| crystal | space group | system | functional | result |
|---|---|---|---|---|
| Sn7Si | P-43m | - | DFT (PBEsol) | average DOS within approximately ±0.4 eV of the Fermi level 0.090 states/eV per atom |
| Pt<sub>3</sub>NiAl<sub>6</sub> | P3m1, No. 156 | (11-20) slab, 4.2 Å thin film | PET-OMat-S (machine-learned potential) | surface energy per unit area 1.4 J/m2 |